Simulation summary

cubic Sc6Al2CN in Fm-3m, no. 225, neutral Al vacancy, cell size N_atoms = 40 by HSE06 → density of states within about 0.4 eV of the Fermi level 0.474 states/eV per atom
orthorhombic LaScNi10 in Pmmm, no. 47, neutral C interstitial defect, cell size N_atoms = 24 by r2SCAN → density of states within about 0.4 eV of the Fermi level 0.866 states/eV per atom, spin polarisation near the Fermi level -40.38 %, net spin moment of the cell 5.727 μB, largest spin moment on one atom 0.520 μB